otherwise H-covered Si(001)-2×1 with rebonded SB steps, reaction PH3(g) → PH2* + H* (dissociative adsorption) at the two atoms of the upper terrace's last dimer (bare Si and bare Si), 4.73 nm² cell by transition-state theory on rev-vdW-DF2//r²SCAN+rVV10 (remark: r2SCAN+rVV10 missed its lab check on barriers) => common logarithm of the rate constant in s⁻¹ for the adsorbed reactant to cross the barrier at 800 °C 10.4, common logarithm of the rate constant in s⁻¹ for the adsorbed reactant to cross the barrier at 1000 °C 10.8